Within PET-OMAD-S (machine-learned potential), the (100) surface of Sr3GeO in Pnma (10.6 Å film) is found to have a surface energy of 0.5 J/m2. Within HSE06, cubic NiPdSnTi(110) surface in F-43m, no. 216 (11.0 Å thick film) is found to have a density of states within about 0.2 eV of the Fermi level of 0.518 states/eV per atom. trigonal Ag3CoCu2(11-20) surface in P3m1, no. 156 (6.8 Å thick film) was studied in r2SCAN, where its surface energy equals 1.1 J/m2. monoclinic As8MoNb2Ta in Pm, no. 6 was studied in PBEsol, where its calculated band gap equals 0.0 eV. orthorhombic AlGa2Sr in Pnma, no. 62 was studied in HSE06, where its calculated band gap equals 0.0 eV. Within HSEsol, tetragonal Co2Nb2Rh(100) surface in P4/mbm, no. 127 (6.7 Å thick film) (remark: doubtful) is found to have a density of states within about 0.2 eV of the Fermi level of 0.676 states/eV per atom. monoclinic Cl3I2In5(010) surface in C2/m, no. 12 (4.8 Å thick film) was studied in HSE06, where its mean distance to the nearest neighbour equals 2.943 Å, its distance between the film's outermost nuclei equals 2.788 Å and its shortest distance between two atoms equals 2.765 Å. trigonal AuPdSb2 in P-3m1, no. 164 was studied in LDA+SOC, where its calculated band gap equals 0.0 eV. trigonal CoNbTe2 in P3m1, no. 156 was studied in r2SCAN+D3(BJ), where its hole mass (harmonic mean over directions) equals 1.966 m_e. Au substituting for Rh in ZrRhPdNi in Pmmm (1 in 8) was studied in PBEsol (remark: doubtful), where its net spin moment of the cell equals 0.000 μB. Within HSE06, the neutral Hf vacancy (site 3 of 3) in hexagonal Hf5MoN6 in P-6m2, no. 187 (48-atom supercell, referenced to the pure elements) (remark: doubtful: it includes the strain energy of another functional's geometry) is found to have a formation energy of 1.9 eV. An atomically thin sheet of InSbSeTe2 was studied in HSE06 (remark: doubtful), where its ionization energy equals 5.9 eV. Within OFR2, Cd substituting for In in La2Pd4InAl in P-3m1 (1 in 4) (remark: doubtful: it includes the strain energy of another functional's geometry) is found to have a substitution energy of 0.4 eV. In the lab, O5Pb2S (C2/m) shows a formation enthalpy of -1182 kJ/mol, or -1.531 eV/atom (lanarkite, 298 K). Within PBEsol, monoclinic O5Pb2S in C2/m, no. 12 is found to have a formation energy of -1.5 eV/atom. tetragonal AgCuHf2 in P4mm, no. 99 was studied in HSE06, where its calculated band gap equals 0.0 eV. trigonal Cu2KNaTe2(11-20) surface in P-3m1, no. 164 (6.6 Å thick film) was studied in r2SCAN, where its ionization energy equals 4.5 eV. Within r2SCAN-L, tetragonal Al8NiPt3Ru4 in I4/mmm, no. 139 is found to have a density of states within about 0.4 eV of the Fermi level of 0.215 states/eV per atom. trigonal AlCu2FeO4(10-10) surface in P-3m1, no. 164 (7.3 Å thick film) was studied in PET-OMat-S (machine-learned potential), where its surface energy equals 0.8 J/m2. orthorhombic Cd2MgSe3(010) surface in Imm2, no. 44 (19.2 Å thick film) was studied in PBEsol, where its ionization energy equals 6.0 eV. cubic Al8NiRh3 in Pm-3m, no. 221 was studied in r2SCAN, where its volume equals 16 Å³/atom. Within r2SCAN, tetragonal Co2TaTi(110) surface in P4/mmm, no. 123 (4.0 Å thick film) is found to have a calculated band gap of 0.0 eV. A (10-10) film of BaGa5 (about 8 Å thick, with Au for the outermost Ga) was studied in HSE06, where its calculated band gap equals 0.0 eV. Within PET-OMAD-S (machine-learned potential), cubic AsBi3Li4Mg4 in P-43m, no. 215 is found to have a volume of 24 Å³/atom. A (100) thin film of Ag2GaS4Sr (roughly 10 angstroms thick, using the ordered phase's crystallographic axes) was studied in mBEEF, where its density of states within about 0.2 eV of the Fermi level equals 0.391 states/eV per atom.